DFT results

| formula | space group | system | method | effective mass of electrons [mₑ] |
|---|---|---|---|---|
| HfOS | P213 | - | mBJ | 1.07 |
| tetragonal InAl2P2As | I-4m2, No. 119 | lattice parameters set to GaAl2P2As values | SCAN | 0.32 |